Simulation summary

Within RPBE, a Si dangling bond (backed by three Si, a centre of the Pb family) near the interface of SiO2/Si(110) interface (0.9 Å into the Si from interface 1, total charge 0, reaction: Si• + NH3 → Si-NH2 + H) (remark: one path at one site in one model; the released atom ends up bonded, not free; an end point may not be fully relaxed; more than one step, with one saddle converged; not checked against measurements) is found to have an apparent reaction barrier measured from the isolated neutral dangling bond and gaseous NH3 of 1.58 eV.